Computed values

| Formula | Symmetry | Case | Theory | Remark | Result |
|---|---|---|---|---|---|
| RuSi | Pm-3m | Cl trapped at a vacancy of Ru, Cl next to 6 Si and 2 Ru | DFT-r2SCAN | rough, from a coarse k-mesh | relaxation volume 9.7 Å^3 |
| gas-phase dissociation BMe2(NMe3)⁺ → BMe2 + NMe3⁺ | - | - | ωB97M-V//ωB97X-D3(BJ) | not checked against measurements | dissociation energy at 0 K 4.65 eV |
| CH₃NH on the mixed nickel/silicon-terminated NiSi (111) surface | - | - | optB88-vdW//rev-vdW-DF2 | the same calculation in rev-vdW-DF2 missed its lab check | energy of formation from CH₄(g), NH₃(g) and H₂(g) -0.26 eV |
| alpha-cristobalite SiO₂ (101) surface carrying 4.9 × 10¹⁴ NH₂/cm² | - | band of the rock of NH2 bonded to Si (4 modes per cell) at the reacting site after the step N-H* + HfCl4 → N-HfCl3* + HCl, cell area 1.6 nm² | rev-vdW-DF2 | such values missed their lab check in r2SCAN+rVV10; one of several forms of this termination; the product may have lower forms; less sure, as it couples to atoms that were held | intensity-weighted band center in the harmonic approximation 854 cm⁻¹ |
| the gas-phase dissociative electron attachment e⁻ + Zr(vinyl)Cl3 → ZrCl3⁻ + C2H3 | - | - | PBE0-D3(BJ)//ωB97X-D3(BJ) | not checked against measurements; a ground state's spin is unsure | thermodynamic threshold energy at 0 K 2.02 eV |
| wurtzite AlN with Mg on 12.5% of the cation sites and Hf on 12.5% of the cation sites | - | stress-free, one quasi-random Al36Mg6Hf6N48 cell | r2SCAN+rVV10 | this method missed its lab check | ε∞ (E ⊥ c) 4.62; electronic dielectric constant along [0001] 4.90 |
| dissociative electron attachment to gas-phase HfHCl yielding H⁻ and HfCl | - | - | PBE0-D3(BJ)//ωB97X-D3(BJ) | not checked against measurements | thermodynamic threshold energy at 0 K 2.28 eV |
| the gas-phase protolysis MoO2Br2 + (CH3)3CNH2 → MoO2((CH3)3CNH)Br + HBr | - | - | PBE0-D3(BJ)//ωB97X-D3(BJ) | the same calculation in ωB97M-V missed its lab check on transition metals' reaction enthalpies | enthalpy change from reactants to products at 298 K 19.5 kJ/mol |
| gas-phase reaction Ta(nPr)Cl4 → TaCl4 + nPr | - | - | a collision-limit estimate on CCSD(T)//PBE0-D3(BJ) | not checked against measurements | log₁₀ of the upper-bound high-pressure-limit rate coefficient in s⁻¹ at 200 °C -4.2; log₁₀ of the upper-bound high-pressure-limit rate coefficient in s⁻¹ at 300 °C 0.0; log₁₀ of the upper-bound high-pressure-limit rate coefficient in s⁻¹ at 400 °C 3.0 |
| the gas-phase dissociation WCp(CO)2(NO)⁺ → WCp(CO)2 + NO⁺ | - | - | ωB97M-V//ωB97X-D3(BJ) | not checked against measurements; far from the other functionals; a ground state's spin is unsure | dissociation energy at 0 K 5.64 eV |
| bare RuAl (110) substrate | - | surface Ru atom (bonded to H, 6 Al and 4 Ru, and to C and Ru of the adsorbate; 0.1 Å above the adsorbate-free surface's top heavy atom) beside intact adsorbed Ru(EtCp)2, coverage 1.00 × 10¹⁴ cm⁻² | PBEsol ΔSCF on r2SCAN+rVV10 geometries | its lab check passed, but had no case like this; partly dissociated, with a bond stretched by over 18%; at best metastable, as a reacted form is lower | Ru 3d5/2 binding energy shift relative to the substrate peak 0.29 eV |
| hexagonal Ru | No. 194 | substrate-free layer, 0.64 nm thick, parallel to the (0001) plane, thickness: 3 atomic layers, top-side adsorbate: ordered Cl at 7.9 atoms/nm², temperature: 300 K, transport direction: [112̄0] | RPBE on rescaled r2SCAN geometries | not checked against measurements; the adsorbed atoms are so close that they probably repel and overlap | G_ball/W (ΔEF = -0.2 eV) 11.1 G₀/nm; G_ball/W (ΔEF = -0.1 eV) 11.5 G₀/nm; G_ball/W (ΔEF = +0.1 eV) 12.0 G₀/nm; G_ball/W (ΔEF = +0.2 eV) 12.2 G₀/nm |
| 3C-SiC | F-43m | Ir on C's site | DFT-HSE06 | - | highest stable charge state 1 e; lowest thermodynamically stable charge state 0.00 e |
| tetragonal SrAg₂Si₂ | No. 139 | - | PBEsol + Boltzmann transport | the same calculation in r2SCAN missed its lab check | electron-phonon resistivity at 673 K along [100] 27.0 μΩ·cm; c-axis phonon-limited resistivity at 673 K 17.9 μΩ·cm; directionally averaged electron-phonon resistivity at 673 K 23.1 μΩ·cm |
| free-standing TiO₂ in the rutile structure (P42/mnm, (001) slab, thickness = 16 cation layers) | - | no adsorbates | r2SCAN+rVV10 | the same calculation in HSE06 missed its lab check; the k-mesh can miss a band edge | IE from the bulk valence band edge (two-face mean) 5.96 eV |
| gas-phase ion-pair formation e⁻ + SbH2(OMe) → SbH2⁻ + OCH3⁺ (rearranged) + e⁻ | - | - | ωB97M-V//ωB97X-D3(BJ) | not checked against measurements | thermodynamic threshold energy at 0 K 8.51 eV |
| reaction of adsorbed HCl with adsorbed O to give adsorbed OH and adsorbed Cl on the (111) surface of Al₃Sc terminated by both Al and Sc | - | - | RPBE//rev-vdW-DF2 | not checked against measurements | reaction energy for separately adsorbed reactants and products -0.59 eV |
| third transition state in the aqueous cleavage of the Si-Si bond of Si(OH)F-Si on an edge of a ten-atom cage cut from silicon and capped with H, as on a (100) face (a cluster model of silicon) by F⁻ | - | 3 further explicit waters, etchant at 1 mol/L, associative path; at this point: H transfer | ωB97M-V/SMD//B3LYP-D4 | - | intrinsic atomic orbital (IAO) charge on the Si center 1.65 e; IAO partial charge of the leaving silicon atom -0.25 e |
| initially bare Si0.5Ge0.5(100), with buckled dimers (p(2×2)), after adsorbing 3.3 HF per nm² | - | removal of one surface atom as GeH(g), 1.23 nm² surface cell | r2SCAN+rVV10 | not checked against measurements; an upper bound; one random arrangement of the alloy | energy of removal at the most favourable site found, using surface ligands where any are needed 5.85 eV |
| antipolar Pbca-HfO₂ with 12.5% of the host cations replaced by gadolinium and 12.5% by niobium | - | no applied stress, one SQS realization with cell contents Hf₂₄Gd₄Nb₄O₆₄ | DFT-PBEsol | not checked against measurements | smallest of the three pseudocubic lattice parameters 5.021 Å; intermediate pseudocubic lattice parameter 5.079 Å; long-axis lattice parameter of the pseudocubic cell 5.239 Å |
| wurtzite Al₀.₇₅Sc₀.₂₅N doped with Zn on 6.25% of cation sites and charge-compensated by vacancies on 2.08% of the N sites | - | zero stress, one Al₃₃Sc₁₂Zn₃N₄₇ special quasirandom structure (SQS), single-domain | DFT-PBEsol | the same calculation in r2SCAN+rVV10 missed its lab check | piezoelectric strain constant d33 16.6 pm/V; piezoelectric strain constant d31 -6.2 pm/V; piezoelectric strain constant d15 -3.6 pm/V; d33,f with in-plane substrate clamping, along c 9.84 pm/V |
| the reaction MoH2Cp2* → MoH2(Cp)* + (Cp)* on Si-terminated tetragonal MoSi2(112) | - | - | harmonic transition-state theory on RPBE//rev-vdW-DF2 | the surface itself rearranges; DFT didn't follow the whole path | 300 °C reverse rate constant per site at unit coverages, log10(k/s⁻¹) -5.8 |
| gas-phase dissociative electron attachment e⁻ + SiMe2(SH) → SiMe2 + SH⁻ | - | - | PBE0-D3(BJ)//ωB97X-D3(BJ) | not checked against measurements | thermodynamic threshold energy at 0 K 0.87 eV |
| native oxide of molybdenum, modeled as amorphous MoO₃ with 4.1 OH per nm² | - | reaction C6H11O* + H* → C6H12O at a full inhibitor layer of 3-hexyne (bound by hexyne + H* → C6H11*; 2.7 per nm²), 1.46 nm² supercell | r2SCAN+rVV10 | this method missed its lab check on layers' densities and losses; one patch of a glass that a learned potential made; the reference surface relaxed to a lower form | activation energy 1.31 eV; reaction energy to the adsorbed products 0.85 eV; ΔE_rxn (separated products) 2.72 eV; desorption energy of the gaseous by-product 1.86 eV |
| gaseous Ni(PF3)2 | - | name: bis(trifluorophosphine)nickel | ωB97M-V//ωB97X-D3(BJ) | not checked against measurements; the double hybrid and the other functionals disagree | vertical ionisation energy (VIE) 8.10 eV; IP_ad 7.18 eV; adiabatic electron affinity (EA_a) 0.83 eV; negative-ion vertical detachment energy 1.07 eV |
| In-Zn-O in the amorphous phase (In:Zn at. ratio 1:5) | - | Zn atom (bonded to 4 O; 3.14 Å from the defect) at interstitial H (charge -1; as H on metal; nearest metals Zn at 1.6 Å, Zn at 1.7 Å, Zn at 2.4 Å, Zn at 2.6 Å and Zn at 3.1 Å) | DFT-r2SCAN | such values missed their lab check; a learned potential made the glass; usually not the lowest form at this charge | ⁶⁷Zn quadrupolar coupling constant C_Q 12.2 MHz; quadrupolar asymmetry parameter ηQ 0.33 |
| van der Waals heterostructure of monolayer ZrSe₂ on polar monolayer In₂S₃ (α-In₂Se₃ structure) | - | commensurate 1×1 on 1×1 cell with the polar layer strained, its dipole moment away from ZrSe₂, contact on its octahedrally coordinated side | rev-vdW-DF2 | not checked against measurements; rough, as the gap is nearly or fully closed | interlayer E_bind 19.20 meV/Å^2; interlayer distance between facing atomic planes 2.920 Å |
| CH3C(CH2)OH adsorbed on Al/Rh-terminated RhAl(110) | - | - | rev-vdW-DF2 | this method missed its lab check | adsorption energy E_ads (negative = bound) -1.10 eV; energy of formation from CH₄(g), H₂O(g) and H₂(g) 2.24 eV |
| S on Te's site in free-standing monolayer 2H-MoTe2 | - | - | rev-vdW-DF2 | a lower bound, as the guest's own compounds aren't counted; not checked against measurements | E_form (neutral, Mo-rich, α-S reservoir) -1.24 eV; E_form (neutral, Te-rich, α-S reservoir) -0.98 eV |
| Ca-doped m-Hf₀.₅Zr₀.₅O₂ (P21/c), 3.12 cat% Ca, with 1.56% compensating O vacancies | - | polar-phase (001) in-plane lattice, ε∥ = -1%, this phase in its lowest-energy epitaxial orientation, single quasirandom Zr₁₆Hf₁₅CaO₆₃ supercell | r2SCAN+rVV10 | - | average dynamical charge of Ca, Born (transverse) 2.56 e; average dynamical charge of Hf, Born (transverse) 5.16 e; average dynamical charge of Zr, Born (transverse) 5.23 e; average dynamical charge of O, Born (transverse) -2.60 e |
| the gas-phase insertion ScCl3 + SiF2 → Sc(SiClF2)Cl2 | - | - | collision-limit rate theory on ωB97M-V//ωB97X-D3(BJ) | this method missed its lab check on rates; no saddle was found, and the real rate may be far lower; one step's saddle wasn't found in DFT; may be far slower at low pressure; the bond is only partly broken in the product | upper bound on log10 k_HPL at 100 °C (k in cm³/molecule/s) -9.5; upper bound on log10 k_HPL at 200 °C (k in cm³/molecule/s) -9.4; upper bound on log10 k_HPL at 300 °C (k in cm³/molecule/s) -9.4; upper bound on log10 k_HPL at 400 °C (k in cm³/molecule/s) -9.6 |
| Zr–O bond scission in Zr(OH)₃-OZr(OH)₃, a molecular model of ZrO₂, via acidic hydrolysis with H₃O⁺ in water | - | with 3 extra water molecules treated explicitly, 1 mol L⁻¹ etchant, via hydrolysis | ωB97M-V/SMD//B3LYP-D4 | this method missed its lab check; the change with temperature is unreliable; the metal has fewer neighbors than in many solids, so may react far more easily than its film; the metal may hold too few waters; ωB97M-V's barriers on metals are below measured ones; forms with a further bridge, which can be much lower, were left out | largest free energy barrier at 80 °C measured from the reactants or any preceding minimum 59.4 kJ/mol; log10 of the pseudo-first-order Eyring rate constant per bond in s⁻¹ at 80 °C and 1 mol/L etchant 4.1; largest free energy barrier at 160 °C measured from the reactants or any preceding minimum 61.5 kJ/mol; log10 of the pseudo-first-order Eyring rate constant per bond in s⁻¹ at 160 °C and 1 mol/L etchant 5.5 |